LDA on r2SCAN+rVV10 geometries gives a free-standing (001) film of 6 cation layers cut from monoclinic (P21/c) ZrO2 (2×1 cell, bare, doped with 1 Ge for Zr per 54 Å² cell, dopants in the middle layers) (remark: not checked against measurements; the doped film is only metastable) a solution energy (taking up rutile GeO2 and giving off monoclinic ZrO2) of 0.699 eV per Ge and a magnitude of the change on doping in the vacuum-level step of 0.14 eV.
r2SCAN+rVV10 gives a free-standing (111) film of 6 cation layers cut from monoclinic (P21/c) Hf0.5Zr0.5O2 (Hf and Zr in alternate planes, bare, doped with 1 Ge for Hf per 49 Å² cell, dopants in the middle layers) (remark: not checked against measurements) a solution energy (taking up rutile GeO2 and giving off monoclinic HfO2) of 1.132 eV per Ge and a magnitude of the change on doping in the vacuum-level step of 0.21 eV.